First-principles data

Q: What does DFT-r2SCAN give for rhombohedral Ba2PdPtGa6 (#166)?
A: The calculated band gap with SOC is 0.00 eV.

Task: estimate the r2SCAN+U result for Y2FeO5 (Pnma).
Answer: shortest Fe–O bond length 1.82 Å and shortest Y–O bond length 2.27 Å

Q: What does DFT-r2SCAN give for monoclinic CuCoTe4 (#12)?
A: The 5p-projected electron count per Te site in the occupied bands is 4.2 and the centroid of the occupied Te 5p PDOS (EF = 0) is -3.44 eV.

Task: estimate the DFT-r2SCAN result for monoclinic Ca2GaIrO6 (#12).
Answer: shortest Ir–O bond length 1.95 Å, shortest Ga–O bond length 1.97 Å and shortest Ca–O bond length 2.28 Å

Task: estimate the DFT-r2SCAN result for tetragonal CuGa2AsSe2 (#119).
Answer: energy separation between the two highest valence bands 0.00 eV

Task: estimate the r2SCAN+rVV10 result for triclinic K2BaBr6 (#2).
Answer: E_f -1.71 eV/atom

Task: estimate the DFT-r2SCAN result for monoclinic La3In4Ga2 (#12).
Answer: imaginary part of the dielectric constant due to interband transitions at 3 eV 15 and imaginary part of the dielectric constant due to interband transitions at 5 eV 8.9

Q: What does DFT-r2SCAN give for monoclinic CuNb(PO4)2 (#11)?
A: The E_f is -2.23 eV/atom.

Q: What does DFT-r2SCAN give for orthorhombic BaLaZn4 (#44)?
A: The atomic volume is 24.2 A^3/atom.

Task: estimate the DFT-r2SCAN result for orthorhombic Mg2NiRuGe2 (#72).
Answer: 3d-projected electron count per Ni site in the occupied bands 9.0, centroid of the occupied Ni 3d PDOS (EF = 0) -2.15 eV, 4d-projected electron count per Ru site in the occupied bands 7.7, centroid of the occupied Ru 4d PDOS (EF = 0) -2.65 eV, 4s-projected electron count per Ge site in the occupied bands 1.6 and centroid of the occupied Ge 4s PDOS (EF = 0) -9.22 eV

Task: estimate the r2SCAN+U result for monoclinic SrAgNiF6 (#14).
Answer: logarithmic derivative of the magnetic moment with respect to volume 0.28 and bulk modulus B 67.6 GPa

Task: estimate the r2SCAN+rVV10 result for RhTiTe4 (C2/m).
Answer: 5p-projected electron count per Te site in the occupied bands 4.2 and centroid of the occupied Te 5p PDOS (EF = 0) -2.97 eV